First-principles data

## Si2GeO6 (C222)
PW91 results
electron effective mass m*: 0.54 m_e

## gadolinium scandate (P3m1)
LAK results
electron effective mass m*: 1.05 m_e

## Mo2S3Te, sheet, -3% biaxial strain in its plane
DFT-PBE results
remark: doubtful
electron effective mass m*: 0.99 m_e

## YAlN2 (R-3m)
DFT-PBEsol results
electron effective mass m*: 0.31 m_e